Computed values

[r2SCAN] Ca5Rh2Bi (space group I4/mcm): calculated fundamental gap including spin–orbit effects = 0.00 eV
[r2SCAN] Pt2 S1 Se3 Y6 (space group C2/m): calculated fundamental gap including spin–orbit effects = 0.00 eV
[r2SCAN] Ni1 Pt12 Rh3 (space group P4/mmm): calculated fundamental gap including spin–orbit effects = 0.00 eV
[HSE06] Cu15 Nb2 Se20 V3 (space group P4̄2m): calculated fundamental gap including spin–orbit effects = 1.76 eV